- the gas-phase ligand exchange NiCl2 + BH3 → NiHCl + BH2Cl: collision-limit rate theory on PW6B95-D3(BJ)//ωB97X-D3(BJ) (remark: not checked against measurements; no saddle was found, and the real rate may be far lower; the pair may be trapped as a complex) log10 of an upper bound on the rate constant in cm³ molecule⁻¹ s⁻¹ (100 °C, high-pressure limit) -14.3, log10 of an upper bound on the rate constant in cm³ molecule⁻¹ s⁻¹ (200 °C, high-pressure limit) -12.9, log10 of an upper bound on the rate constant in cm³ molecule⁻¹ s⁻¹ (300 °C, high-pressure limit) -11.9, log10 of an upper bound on the rate constant in cm³ molecule⁻¹ s⁻¹ (400 °C, high-pressure limit) -11.2